{"formula": "α-cristobalite SiO2(101) with 4.9 single silanols per nm²", "case": "O atom (in C2H7HfO3; bonded to C and Hf; accepting an H bond from O; one of 2 alike) of the adsorbed product of the step O-Hf(OMe)3* + H2O → O-Hf(OH)(OMe)2* + MeOH (earlier: Hf(OMe)4 monomer binds at O-H and loses OMe as MeOH), coverage 0.61 per nm²", "xc": "r2SCAN+rVV10", "remark": "the product may have lower forms", "r(O-C) [Å]": 1.41, "r(O-Hf) [Å]": 1.97, "H···A hydrogen-bond length (accepted from O) [Å]": 1.78, "height h above the top non-H atom of the adsorbate-free slab [Å]": 1.3}